First-principles data

Calculations on a substrate-free ZrO2 film 5 cation layers thick, cut parallel to the (101) plane of the non-polar Pbcn crystal (indexed on a 5.0 × 5.6 × 5.2 Å cell, bare) with one-shot HSE06 on r²SCAN+rVV10 orbitals and geometries (remark: not checked against measurements; the Pbcn crystal isn't quite a minimum; the film left that phase as it relaxed, and what it became depends on the search) yield an excess energy per surface area (mean of both faces, relative to the crystal) of 1.502 J/m² and an energy relative to the bulk monoclinic (P21/c) phase of 868.7 meV per cation.